DFT results

compound; space group; method; stiffness matrix element C13 [GPa]; stiffness matrix element C33 [GPa]; stiffness matrix element C44 [GPa]; Hill-averaged Poisson ratio; longitudinal wave velocity of the polycrystalline aggregate [km s⁻¹]; polycrystalline transverse sound velocity [km s⁻¹]
HgBe3S3Se; P3m1; BLYP+U; 32.74; 171.5; 35.31; 0.249; 5.127; 2.964